Simulation summary

| crystal | case | functional | remark | ⁷¹Ga quadrupole coupling C_Q (eQV_zz/h) [MHz] |
|---|---|---|---|---|
| amorphous InGaZnO4 (a-InGaZnO4) | Ga atom (bonded to 5 O; 3.68 Å from the defect) at interstitial H (charge -1; as H on metal; nearest metals In at 1.9 Å, In at 1.9 Å, Ga at 2.8 Å, Ga at 2.8 Å and Zn at 3.2 Å) | HSE06 on r²SCAN geometries | such values missed their lab check; a learned potential made the glass; usually not the lowest form at this charge; includes a lasting rearrangement of the glass | -9.8 |